- Ge (Fd-3m), interstitial Pd at the coherent twin boundary on (111), charge 0, relative to its lowest site in the bulk: PBEsol on rescaled r2SCAN geometries (VASP) (remark: not checked against measurements; the reference site may not be converged) E_site at d = 1.4 Å from the fault center (next to 6 Ge) -0.074 eV
- Al (Fm-3m), Pt on Al's site at the coherent twin boundary on (111), relative to its site in the bulk: PBEsol on rescaled r2SCAN geometries (VASP) (remark: not checked against measurements) site energy at 0.0 Å from the fault center (hexagonal stacking) 0.000 eV, segregation energy in a cubic-stacked layer 2.3 Å from the fault centre 0.111 eV, segregation energy in a cubic-stacked layer 4.6 Å from the fault centre -0.029 eV